DFT results

With r²SCAN+D4, we obtain for Cl4 N3 P1 S2 (P2$_1$/m, no. 11) a magnetic moment per atom of 0.00 μB per atom.
With r²SCAN+rVV10, we obtain for baddeleyite-type niobium(V) oxynitride (P2$_1$/c, no. 14) a magnetic moment per atom of 0.00 μB per atom.